First-principles data

r2SCAN run on monoclinic Ge4Se3S (space group Pc) (remark: doubtful: it includes the strain energy of another functional's geometry) finished: E_f = -0.20 eV/atom
MS2 run on In2GaAlO6 (space group R3) (remark: doubtful: it includes the strain energy of another functional's geometry) finished: E_f = -2.03 eV/atom
PBE run on rhombohedral Al5NP4 (space group R3m) finished: E_f = -0.58 eV/atom
PBEsol run on tetragonal BaSrZr2O6 (space group I-42m) (remark: doubtful) finished: E_f = -3.39 eV/atom
r2SCAN run on tetragonal In8O8STe3 (space group P4/mmm) (remark: doubtful: it includes the strain energy of another functional's geometry) finished: E_f = -1.10 eV/atom
r2SCAN run on monoclinic Co4NiSi10 (space group C2/m) finished: E_f = -0.43 eV/atom
WC run on tetragonal Fe7CoPdNi5 (space group P4mm) (remark: doubtful: it includes the strain energy of another functional's geometry) finished: E_f = -0.03 eV/atom
PBEsol run on orthorhombic LiGaSe2 (lithium gallium selenide) (space group Ima2) finished: E_f = -0.81 eV/atom
PBE+D3(BJ) run on tetragonal Na5PH2 (space group P4/mmm) finished: E_f = -0.19 eV/atom
MACE-MPA-0 (machine-learned potential) run on rhombohedral LiAsO3 (lithium metaarsenate) (space group R-3c) finished: E_f = -1.46 eV/atom
rVV10 run on monoclinic ThZr2O6 (space group C2/m) (remark: doubtful: it includes the strain energy of another functional's geometry) finished: E_f = -3.76 eV/atom
PBE+U run on orthorhombic Rb2NiGe2O6 (space group C2221) finished: E_f = -1.96 eV/atom
SCAN run on HfSn3S8 (space group I-42m) (remark: doubtful: it includes the strain energy of another functional's geometry) finished: E_f = -0.58 eV/atom
rev-vdW-DF2 run on HfPtSe4 (space group P2/m) finished: E_f = -0.78 eV/atom
TPSS run on tetragonal GaHf2NbO8 (space group I-4) (remark: doubtful: it includes the strain energy of another functional's geometry) finished: E_f = -2.92 eV/atom
r2SCAN+rVV10 run on tetragonal Pb3STe2 (space group I4/mmm) (remark: doubtful: it includes the strain energy of another functional's geometry) finished: E_f = -0.52 eV/atom
r2SCAN run on Laves phase CsBi2 (space group Fd-3m) finished: E_f = -0.35 eV/atom
r2SCAN run on Pb2BiNbO6 (space group P4/mmm) finished: E_f = -1.57 eV/atom
r2SCAN+D3(BJ) run on tetragonal YSc2GaN4 (space group I4/mmm) finished: E_f = -1.59 eV/atom
r2SCAN run on orthorhombic ScNbGe4 (space group F222) (remark: doubtful: it includes the strain energy of another functional's geometry) finished: E_f = -0.38 eV/atom
RPBE run on rhombohedral InGaP2 (space group R-3m) (remark: doubtful: it includes the strain energy of another functional's geometry) finished: E_f = 0.04 eV/atom
PET-OMAD-S (machine-learned potential) run on InAs2AlN4 (space group P3m1) finished: E_f = 0.19 eV/atom
MACE-MPA-0 (machine-learned potential) run on monoclinic Hg3ZnS2Se2 (space group Cm) finished: E_f = -0.30 eV/atom
TPSS run on CuAsF4 (space group R-3m) finished: E_f = -1.41 eV/atom